Computed values

[GGA-PBEsol] LaAu4Ga3 (No. 123): lowest optical phonon at the zone centre (negative if imaginary) = 12.51 cm⁻¹
[GGA-PBEsol] MnCo2Pd5 (No. 65): magnetic moment = 1.1 μB/atom
[LDA] Ti5WRu4 (No. 123), on the lattice of V5WRu4: calculated band gap = 0.0 eV
[SCAN+rVV10] Y4Au3Zn (P4/mmm), -3% biaxial strain in the (001) plane: calculated band gap = 0.0 eV
[r²SCAN] CoCu5Ni2 (No. 139): elastic constant C13 = 158.4 GPa, elastic constant C33 = 217.8 GPa, elastic constant C44 = 108.1 GPa, largest spin moment on one atom = 1.863 μB, Poisson's ratio (Hill average) = 0.334, longitudinal speed of sound in a polycrystal = 5.366 km/s
[PET-OMat-S (machine-learned potential)] Co6Cu3AlIn2 (C2/m): shear modulus (Hill average) = 54.01 GPa, Young's modulus (Hill average) = 143.2 GPa, Poisson's ratio (Hill average) = 0.325, longitudinal speed of sound in a polycrystal = 4.926 km/s, transverse speed of sound in a polycrystal = 2.507 km/s, elastic Debye temperature = 356.7 K
[SCAN0] AuGaS2 (No. 122), on the lattice of AgGaS2: calculated smallest direct gap = 1.761 eV
[PET-OMat-S (machine-learned potential)] Fe5Ni6Al (No. 71), +1.5% uniaxial strain along [001]: volume = 11 Å³/atom
[LDA] Nb6MnMg (No. 200), -2.4% uniaxial strain along [111] (remark: doubtful: the average over energy may be far from the value at the Fermi level itself, and can even change the other way): density of states within about 0.2 eV of the Fermi level = 0.770 states/eV per atom
[HSE] Zn2SnTe4 (No. 121): calculated band gap = 1.2 eV
[LDA] NaAlS2 (No. 122) (remark: doubtful: it includes the strain energy of another functional's geometry): formation energy = -1.3 eV/atom
[MACE-MPA-0 (machine-learned potential)] Hf2TiO (Cc) (remark: without LO-TO splitting): highest zone-center phonon = 420 cm-1
[SCAN+rVV10] Rh2AgGe (No. 221) (remark: doubtful: it includes the strain energy of another functional's geometry): energy relative to the Fm-3m order = -47.19 meV/atom
[rVV10] tetragonal CHN (No. 107), at 0.5 GPa: calculated smallest direct gap = 6.266 eV
[HSE] Ca3SiO (Pnma), -2.25% uniaxial strain along [100]: longest distance from Si to its first shell of neighbours = 3.605 Å, mean transverse strain = 0.391 %
[SevenNet-l3i5 (machine-learned potential)] MoRu6 (No. 12): volume = 14 Å³/atom